Computed values

crystal; case; method; remark; net s spin on the atom (in its PAW sphere) [electrons]; net p spin on the atom (in its PAW sphere) [electrons]
a-InGaZnO4 at a low density of 4.75 g/cm³; "O atom (neighbours Ga at 1.81 Å (which has 3 O), Zn at 1.94 Å (4 O), In at 2.13 Å (5 O); 3.21 Å from the defect) at an O vacancy holding two H (charge +1; as H2; the missing O was bonded to 2 In, 1 Ga and 1 Zn; nearest metals Zn at 2.2 Å, Ga at 2.3 Å, In at 2.6 Å, In at 2.6 Å and Ga at 3.2 Å)"; LAK on r2SCAN geometries; "a learned potential made the glass; this form is never the stable one in HSE06"; 0.003; 0.045